Simulation summary

* monoclinic Li₂Mn(AsO₄)(CO₃) (P2₁/m, no. 11): r2SCAN+U conduction-band effective mass 1.50 m_e
* triclinic CaCrP₂O₇ (P1̄, no. 2): r2SCAN+U Weiss temperature θW 7.5 K